DFT results

Crystal	Space group	Theory	Result
Pr2Fe3Co6Si9	I4/mmm	r²SCAN	formation energy from the elements -0.50 eV/atom
BiTh2ON	I-4m2	r²SCAN	high-frequency dielectric constant ε_∞ (r2SCAN) 14.55